Computed values

When Pb2ZrTiO6 [P4/mmm] is calculated with DFT-PBE, the bulk modulus is 165 GPa. Experimentally, PbZr0.5Ti0.5O3 (alloy) has a bulk modulus of 76 GPa (ceramic, sample possibly porous).
We ran rev-vdW-DF2 on YP [Fm$\bar{3}$m] and found that its bulk modulus is 90 GPa.
We ran PET-OMat-S (machine-learned potential) on Cd$_5$PbS$_6$ [Cm] and found that its bulk modulus is 48 GPa.
We ran SevenNet-0+D3(BJ) (machine-learned potential) on Ga$_4$Sb$_3$Bi [P$\bar{4}$m2] and found that its bulk modulus is 47 GPa.
We ran PET-OMat-S (machine-learned potential) on RuCoNiSi$_6$ [Imm2] and found that its bulk modulus is 163 GPa.
When TiZrC$_2$ [P4/mmm] is calculated with DFT-PBE, the bulk modulus is 228 GPa.
When diamond cubic Sn is calculated with DFT-PBE, the bulk modulus is 37 GPa. Experimentally, it has a bulk modulus of 42.5 GPa (semiconducting form).
We ran MEAM (force field) on Mn$_2$NiCo [Pmm2] and found that its bulk modulus is 166 GPa.
We ran DFT-PBEsol on TiSi5C6 [P3m1] and found that its bulk modulus is 211 GPa.
When Hf$_3$RuN$_2$ [Cc] is calculated with PET-OMat-S (machine-learned potential), the bulk modulus is 189 GPa.
When pyrite IrO$_2$ is calculated with DFT (LDA), the bulk modulus is 352 GPa.
We ran EAM (force field) on Fe$_6$PdPt [P4/mmm] and found that its bulk modulus is 148 GPa.